Calculated properties

Crystal	Functional	Result
TiC/1.8 nm HfO2/0.7 nm SiO2 (O-plane vacancies: 3, contact-plane vacancies: 4, 2nd plane: 3 N + 1 O)	PBEsol rigid separation	work of separation 10.9 J/m²
A-type NiSi2 contact on silicon doped to 3 × 10²⁰ cm⁻³ with 1/3 monolayer of phosphorus in atomic plane 0	PBEsol	work of separation 2.54 J/m²
TiN/HfO2 (2.75 nm)/SiO2 (0.4 nm) stack with 2 Sc in the cap plane, 3 vacancies in the oxygen plane and 4 vacancies in the contact plane	PBEsol	work of separation 7.83 J/m²
CoSi2 in the type-B orientation on silicon with a substrate doping of 2.05 × 10²⁰ cm⁻³	PBEsol	work of separation 3.16 J/m²; Fermi level's depth in the slab's own bands 0.00 eV